(100)-oriented Nb$_{2}$RhCo$_{2}$ surface (space group P4/mbm), t$_{film}$ = 6.7 Å by r2SCAN meta-GGA → work function 4.06 eV